Simulation summary

DFT (r2SCAN) run on Na3MgO(PO4) (Pna21) finished: mass density = 2.60 g/cm3, energy of cohesion = 4.67 eV/atom
r²SCAN+U run on La3Mn2Sb3O14 (R-3m) finished: mass density = 6.29 g/cm3, ΔE vs. competing phases = -37 meV atom⁻¹
DFT (r2SCAN) run on orthorhombic dicalcium germanide finished: mass density = 3.05 g/cm3, ΔE vs. competing phases = -74 meV atom⁻¹, energy of cohesion = 3.41 eV/atom
r²SCAN+rVV10 run on BiSiSe3 (R-3) finished: mass density = 5.74 g/cm3, ΔE vs. competing phases = -29 meV atom⁻¹, energy of cohesion = 3.57 eV/atom